First-principles data

a free-standing (101) film of 8 cation layers cut from polar orthorhombic (Pca21) HfO2, polar axis c, with 3 HCl taken up on each face per 36 Å² cell; LDA on r²SCAN+rVV10 geometries (remark: not checked against measurements); relative energy of the parent bulk polymorph, referenced to bulk monoclinic P21/c 48.6 meV per cation